Computed values

Task: estimate the GGA-PBEsol result for Sn2HfO6 (P-3m1, No. 164).
Answer: heat of formation -2.24 eV atom⁻¹

Q: What does TPSS give for Fe2PAsSe6 (Cm, No. 8) (remark: doubtful: it includes the strain energy of another functional's geometry)?
A: The heat of formation is -0.13 eV atom⁻¹.

Q: What does GGA-PBEsol give for SnNb3Hf3Sb (R3, No. 146)?
A: The heat of formation is -0.26 eV atom⁻¹.

Task: estimate the PBEsol+SOC result for NbRe2 (P-3m1) (remark: doubtful: it includes the strain energy of another functional's geometry).
Answer: heat of formation 0.13 eV atom⁻¹

Task: estimate the GGA-PBEsol result for Zr2SrPbO6 (P4/mmm, No. 123) (remark: doubtful: it includes the strain energy of another functional's geometry).
Answer: heat of formation -2.94 eV atom⁻¹

Q: What does GGA-PBEsol give for GaAlAsSb (Pmm2)?
A: The heat of formation is -0.21 eV atom⁻¹.

Q: What does DFT-LDA give for VTiO4 (I-4m2, No. 119) (remark: doubtful: it includes the strain energy of another functional's geometry)?
A: The heat of formation is -2.97 eV atom⁻¹.

Q: What does GGA-PBE give for ZnHgCdS3 (P3m1, No. 156)?
A: The heat of formation is -0.53 eV atom⁻¹.

Q: What does SCAN give for PdFe (Pm-3m, No. 221) (remark: not the ground state; doubtful: it includes the strain energy of another functional's geometry)?
A: The heat of formation is -0.09 eV atom⁻¹.

Q: What does PW91 give for WHfN2 (P-6m2, No. 187) (remark: doubtful: it includes the strain energy of another functional's geometry)?
A: The heat of formation is -0.79 eV atom⁻¹.

Q: What does GGA-PBEsol give for YTiO3 (Pm-3m)?
A: The heat of formation is -3.11 eV atom⁻¹.

Task: estimate the PET-OMAD-S (machine-learned potential) result for HfTaSe4 (P2/m, No. 10) (remark: doubtful: it includes the strain energy of another functional's geometry).
Answer: heat of formation -1.05 eV atom⁻¹